compound & case & theory & La partial atomic charge (IAO) [e] & q(catecholate), IAO [e] & average IAO charge per water ligand [e] & max q_IAO(H) [e] \\
\hline
aqueous [La(C6H5O2)(H2O)8]²⁺ & tricapped trigonal prismatic, singlet, ligand bound by 1 phenolic O, protonated at phenolic O; ligand, in any protonation state: catecholate & ωB97M-V/SMD//B3LYP-D4 with no outer waters & 1.70 & -0.57 & 0.11 & 0.426 \\